Calculations on bis(ethylcyclopentadienyl)ruthenium adsorbed on a full inhibitor layer of butylamine (bound by BuNH2 → C4H10N* + ½ H2; 5.6 per nm²), less one molecule per cell, on bare TiN(100) (1.78 nm² cell) with transition-state theory on rev-vdW-DF2//r²SCAN+rVV10 (remark: not checked against measurements; with estimated vibrations) yield an activation energy for molecular desorption from the Arrhenius equation at 250 °C of 0.67 eV, a log10 of the molecular desorption rate constant in s⁻¹ at 150 °C of 10.3, a log10 of the molecular desorption rate constant in s⁻¹ at 250 °C of 11.8 and a log10 of the molecular desorption rate constant in s⁻¹ at 350 °C of 12.8. With PBEsol on r²SCAN geometries, we obtain for dissolved Cu in Ta [Im-3m] (remark: the same calculation in r2SCAN missed its lab check on differences between solutes) an equilibrium activation energy for diffusion by the vacancy mechanism, relative to its most stable site of 3.92 eV.